DFT-r2SCAN predicts that triclinic Cd8 Ru1 Te12 Zn3 in P1, triclinic has a ΔH_f of -0.44 eV atom⁻¹.
DFT-r2SCAN predicts that hexagonal Cr7 N16 Re1 in P-6m2, hexagonal has a ΔH_f of -0.28 eV atom⁻¹.
DFT-r2SCAN gives rhombohedral Hf15 Mo1 O56 Y16 in R-3m, rhombohedral a ΔH_f of -3.77 eV atom⁻¹.
r2SCANh gives triclinic Al7 Bi1 Cu16 In8 S16 Se16 in P1, triclinic a ΔH_f of -0.73 eV atom⁻¹.
DFT-r2SCAN gives cubic Fe64 Mn1 Si63 in Pm-3m, cubic (NSP calculation) a ΔH_f of -0.26 eV atom⁻¹.
r2SCAN+rVV10 predicts that GaO in Imm2 has a ΔH_f of -1.75 eV atom⁻¹.
DFT-r2SCAN gives monoclinic C2 O6 Y1 in C2/c, monoclinic a ΔH_f of -2.00 eV atom⁻¹.
r2SCAN+rVV10 gives orthorhombic Cu2 I3 Rb1 in Cmcm, orthorhombic a ΔH_f of -0.69 eV atom⁻¹.
DFT-r2SCAN predicts that beta-As2Te3 (NSP calculation) has a ΔH_f of 0.02 eV atom⁻¹. Measurements on As2Te3 (C2/m) find a formation enthalpy of -0.078056 eV/atom (298.15 K).
DFT-r2SCAN gives Bi3(TeO6)(BO3) in P63 a ΔH_f of -1.55 eV atom⁻¹.
DFT-r2SCAN predicts that orthorhombic Al2 Fe1 Ni5 in Cmmm, orthorhombic has a ΔH_f of -0.39 eV atom⁻¹.
r2SCAN+U+rVV10 gives triclinic Ba16 I48 Mn7 Pb1 in P-1, triclinic a ΔH_f of -1.67 eV atom⁻¹.
DFT-r2SCAN gives FeCo5Ge3 in P63/mcm a ΔH_f of 0.01 eV atom⁻¹.
DFT-r2SCAN predicts that tetragonal Mg4 Pd2 Sr1 in P42/mnm, tetragonal has a ΔH_f of -0.48 eV atom⁻¹.
r2SCAN+rVV10 gives orthorhombic Ca1 O4 Te1 in Pbcn, orthorhombic a ΔH_f of -2.04 eV atom⁻¹.
DFT-r2SCAN predicts that monoclinic Ag1 Pt1 Te4 in P2/m, monoclinic has a ΔH_f of -0.20 eV atom⁻¹.
DFT-r2SCAN gives triclinic La6 O12 Sn1 in P-1, triclinic a ΔH_f of -3.16 eV atom⁻¹.
DFT-r2SCAN gives monoclinic P2 Ta1 in C2/m, monoclinic a ΔH_f of -0.75 eV atom⁻¹.
r2SCAN+rVV10 gives HgCr2O4 in Fd-3m a ΔH_f of -1.89 eV atom⁻¹.
DFT-r2SCAN predicts that orthorhombic Ir2 Si1 in Pnma, orthorhombic has a ΔH_f of -0.49 eV atom⁻¹.
r2SCAN+rVV10 predicts that orthorhombic Ca2 Cd1 Sb2 in Pnma, orthorhombic has a ΔH_f of -0.96 eV atom⁻¹.
r2SCAN+rVV10 gives tetragonal Ge1 Nd4 S3 in I4/mmm, tetragonal a ΔH_f of -2.08 eV atom⁻¹.
r2SCAN+rVV10 gives triclinic Ge1 Si1 Te3 in P-1, triclinic a ΔH_f of -0.07 eV atom⁻¹.
DFT-r2SCAN predicts that cubic Al3 As4 In1 in P-43m, cubic has a ΔH_f of -0.56 eV atom⁻¹.